When Pt$_2$Bi$_3$P (P2$_1$, no. 4) is calculated with PBEsol, the average DOS within approximately ±0.4 eV of the Fermi level is 0.354 states/eV per atom and the excess enthalpy over a mechanical mixture of Pa-3 PtP$_2$ and Pa-3 PtBi$_2$ is 132.6 meV per atom.
When Ba2TaSnO6 (P4/mmm) is calculated with PBEsol, the average DOS within approximately ±0.4 eV of the Fermi level is 0.168 states/eV per atom, the Voigt–Reuss–Hill shear modulus is 79.94 GPa, the aggregate Young's modulus Y (VRH) is 200.5 GPa, the elastic stiffness constant C$_{11}$ is 301.8 GPa, the elastic stiffness constant C$_{12}$ is 83.05 GPa and the elastic stiffness constant C$_{13}$ is 65.47 GPa.
When Zr substituting for Ti in β-TiCl3 (P63/mcm) (16.7% Zr) is calculated with rev-vdW-DF2, the average DOS within approximately ±0.4 eV of the Fermi level is 0.483 states/eV per atom.
When LaRu$_3$B$_2$ (P6/mmm, no. 191) is calculated with RPBE, the average DOS within approximately ±0.4 eV of the Fermi level is 0.722 states/eV per atom.
When CaPd$_2$Si$_2$ (I4/mmm, no. 139) is calculated with TPSS, the average DOS within approximately ±0.4 eV of the Fermi level is 0.507 states/eV per atom.
We ran LDA (VWN) on a neutral Al-on-Cu antisite in AlCu (R-3m) (32-atom cell) and found that its average DOS within approximately ±0.4 eV of the Fermi level is 0.314 states/eV per atom.
When the point defect $\mathrm{Cd_{Zn}}$ in hcp Zn (P6$_3$/mmc, no. 194) (1 in 36) is calculated with r²SCAN, the average DOS within approximately ±0.4 eV of the Fermi level is 0.192 states/eV per atom.
When HfMoC (P3m1, no. 156) is calculated with LDA, the average DOS within approximately ±0.4 eV of the Fermi level is 0.624 states/eV per atom.
When Co2Ni2Al3In (I4mm) is calculated with r²SCAN, the average DOS within approximately ±0.4 eV of the Fermi level is 0.494 states/eV per atom.
When In2GaAs2Sb (P3m1) is calculated with PBE+D3(BJ), the average DOS within approximately ±0.4 eV of the Fermi level is 0.091 states/eV per atom.
We ran PBE on Hf$_2$S (P6$_3$/mmc, no. 194) and found that its average DOS within approximately ±0.4 eV of the Fermi level is 0.429 states/eV per atom.
When the point defect $\mathrm{Ti_{Zr}}$ in rock salt ZrN (1 in 16) is calculated with r²SCAN, the average DOS within approximately ±0.4 eV of the Fermi level is 0.322 states/eV per atom.
We ran PBE on ordered Sn$_{0.5}$Ge$_{0.5}$ (R-3m, no. 166) and found that its average DOS within approximately ±0.4 eV of the Fermi level is 0.204 states/eV per atom.
When NbSSe (P-6m2) is calculated with PBE+D3(BJ) (remark: doubtful), the average DOS within approximately ±0.4 eV of the Fermi level is 0.695 states/eV per atom.
When In$_2$CO (P3m1, no. 156) is calculated with r²SCAN (remark: doubtful), the average DOS within approximately ±0.4 eV of the Fermi level is 0.153 states/eV per atom.
We ran PBE on PtPdSi$_2$ (Pmc2$_1$, no. 26) (under -2% of biaxial strain in the (001) plane (on the ordered crystal's own axes)) and found that its average DOS within approximately ±0.4 eV of the Fermi level is 0.266 states/eV per atom.